Simulation summary

Compound & Space group & Method & Refractive index n$_{a}$ (E ∥ a) & Refractive index for polarisation parallel to the b-axis & Refractive index for light polarized along the c axis \\
\hline
Cd3SeS2 & Fdd2 & r2SCAN and r2SCAN+rVV10 & 2.415 & 2.412 & 2.416 \\